Computed values

When K2NiF4-type Rb₂MgF₄ (+3% uniaxial strain parallel to [100]) is calculated with LDA, the lowest ω_opt(Γ) (< 0 if imaginary) is 85.13 1/cm.